Within rev-vdW-DF2, AlH(CH3O) adsorbed on Al-terminated D023-ZrAl3(110) is found to have a Al-H bond length within the adsorbate of 1.60 Å.
Within r2SCAN, a pair made of C at the As position and H in an interstitial position in zinc-blende AlAs (charge -2, C2v symmetry, local vibrational mode: the 9th highest of 14, mostly of atoms other than the defect's H and C, in a phonon gap) is found to have a share of the mode's kinetic energy (on a nearby As, the higher in share of 2 such) of 0.04 and a share of the mode's kinetic energy (on a nearby As, the lower in share of 2 such) of 0.04.
Within binary-encounter-Bethe (BEB) theory on G0W0 levels//ωB97X-D3(BJ), gaseous FNO (name: nitrosyl fluoride) (remark: this method missed its lab check) is found to have a peak total electron-impact ionization cross section of 4.17 Å².
Within r2SCAN+rVV10, the band of the Si-N stretch of NH bonded to Al and Si (mixed with the skeletal bend at Si bonded to three C and N; one mode per cell) at the reacting site after the step N-H* + SiMe3(NMe2) → N-SiMe3* + HNMe2 on AlN(10-10) with NH2 and H coadsorbed one per site on all first-layer Al and N atoms respectively (0.9 nm² cell) (remark: the product may have lower forms) is found to have a harmonic wavenumber of 927 cm-1.
Within harmonic transition-state theory on optB88-vdW//rev-vdW-DF2, the reaction Ir(EtCp)(chd)* → Ir(cyclo[CH2CHCHCHCHCH])(EtCp)* + H* on Ir(111) precovered with 5.6 NH per nm² (1.61 nm² cell, chd: 1,3-cyclohexadiene) (remark: the same calculation in rev-vdW-DF2 missed its lab check on clean surfaces' barriers; counts from the reactant's rearranged layer; the search may have missed a lower arrangement of the layer; any barrier to entering the layer is left out; may be too fast, as any rise to the separated fragments isn't counted) is found to have a log10 of the reaction probability per collision from the gas (300 °C, if the layer doesn't block it) of -5.4.
Within G0W0 from r2SCAN + r2SCAN relaxation energies, vanadium (V, which isn't a vacancy) on Al's site in rhombohedral LaAlO3 (space group R-3c) (remark: less sure for a partly filled d or f shell; r2SCAN misplaces the host's 4f levels; the host's gap may be too narrow; not converged with the cell's size; not checked against measurements) is found to have a transition level above valence band (+2/+1) of 2.10 eV.
Within HSE06, N on Si's site with added H near the interface of nitrided SiO2 on Si(001) (2.6 Å into the Si from interface 1) (remark: one site in one model; shallow levels aren't counted; the passivant doesn't stay bonded at the defect; includes a wider rearrangement of the stack) is found to have a stable charge with the Fermi level at the VBM of Si of 1 e and a stable charge with the Fermi level at the CBM of Si of -1 e.
MoO2(acac)2 adsorbed on Mo(321) precovered with 7.8 H per nm² (1.67 nm² cell, acac: acetylacetonate) was studied in RPBE//rev-vdW-DF2 (remark: the same calculation in rev-vdW-DF2 missed its lab check on clean surfaces), where its adsorption energy (negative if bound) equals -2.39 eV.
Within harmonic transition-state theory on r2SCAN+rVV10//rev-vdW-DF2, the reaction Ti(CH3CH(CH2)O)* → Ti* + CH3CH(CH2)O* on Si/Ti-terminated Ti5Si3(0001) (remark: the same calculation in rev-vdW-DF2 missed its lab check on barriers; run without spin, with rev-vdW-DF2's change with spin added; the program warned about an electronic state; the barrier may be too low, as DFT didn't follow the whole path) is found to have a log10 of the backward rate constant in s⁻¹ (300 °C, per site at unit coverages) of 4.3.
Within r2SCAN, brittle cleavage along a (100) sheet of Zr solutes occupying Cu lattice sites in Cu (space group #225) (3.92 Zr per nm² or 1 per 4 primitive cells of the plane, neutral cell, cut between atomic planes 1.79 Å apart, with Zr in the crystal before cleaving) is found to have a Bader charge of Zr of 1.45 e, a shortest Zr-Cu distance of 2.527 Å and an expansion normal to the sheet of 0.38 Å.
Within RPBE ΔSCF on r2SCAN+rVV10 geometries, a surface Co atom (bonded to 9 Co, and to O of the adsorbate; 0.1 Å above the adsorbate-free surface's top heavy atom) beside intact adsorbed H2O on pristine Co(0001) (coverage 1.19 per nm²) (remark: about the mean of a spin-split line) is found to have a core-level Co 2p3/2 binding-energy shift (relative to the substrate's own line) of -0.15 eV.
Rh at the Ge position in α-quartz GeO2 was studied in HSE06 (remark: less sure for a partly filled d or f shell; the host's gap may be too narrow), where its transition level above valence band (+2/+1) equals 0.70 eV, its transition level below conduction band (+2/+1) equals 4.89 eV, its transition level above valence band (+1/0) equals 2.30 eV, its transition level below conduction band (+1/0) equals 3.29 eV, its transition level above valence band (0/-1) equals 3.65 eV and its transition level below conduction band (0/-1) equals 1.93 eV.
Within HSE06 on r2SCAN geometries, a Ga atom (bonded to 4 O; 3.15 Å from the defect) at interstitial H (charge -1; as H on metal; nearest metals Ga at 1.5 Å, In at 2.5 Å, Ga at 2.8 Å, Ga at 2.9 Å and Ga at 3.2 Å) in amorphous In-Ga mixed oxide with a molar In-to-Ga ratio of 1:5 (remark: such values missed their lab check; a learned potential made the glass; usually not the lowest form at this charge) is found to have a quadrupole coupling C_Q of ⁷¹Ga of 21.4 MHz.
aqueous-phase scission of the scandium–oxygen bond in ScCl2(H2O)-OSc(OH)2(H2O) (a molecular model for Sc2O3) by H2O2 (whose oxygen–oxygen bond stays intact) (3 further explicit waters, etchant at 1 mol/L, a path on which the metal first binds the new group) was studied in ωB97M-V/SMD//B3LYP-D4 (remark: this method missed its lab check; the change with temperature is unreliable; the metal has fewer neighbors than in many solids, so may react far more easily than its film; the metal may hold too few waters; ωB97M-V's barriers on metals are below measured ones; forms with a further bridge, which can be much lower, were left out), where its Gibbs energy barrier at 80 °C (largest rise from the reactants or any minimum reached first) equals 54.9 kJ/mol and its log10 of the Eyring rate per bond in s⁻¹ (80 °C, 1 mol/L of etchant) equals 4.7.
Within HISS, an Cl-decorated N vacancy near the SiO2/Si3N4 interface (1.1 Å into the amorphous SiO2 from interface 1) (remark: one site in one model; the same calculation in HSE06 missed its lab check) is found to have a transition level above valence band of amorphous Si3N4 (+2/0) of 2.60 eV.
Within r2SCAN+rVV10, the removal of one surface atom as H2O(g) on α-quartz SiO2(10-10) with 7.6 vicinal silanols per nm², after adsorbing 6.1 HCl per nm² (1.31 nm² cell) (remark: not checked against measurements; an upper bound) is found to have a removal energy (at the easiest site found, with any ligands taken from the surface) of 0.99 eV.